Within r2SCAN, InAl3N4 (Amm2) is found to have a lattice constant a of 3.193 Å, a lattice constant b of 6.421 Å and a lattice constant c of 9.076 Å.
Within PBEsol, triclinic Cu3Ni4Co (P1) is found to have a lattice constant a of 2.463 Å, a lattice constant b of 4.274 Å, a lattice constant c of 8.619 Å, a ρ of 9.387 g/cc, a mean nearest-neighbour distance of 2.441 Å and an average distance d_avg from Ni to the 12 nearest atoms of 2.461 Å.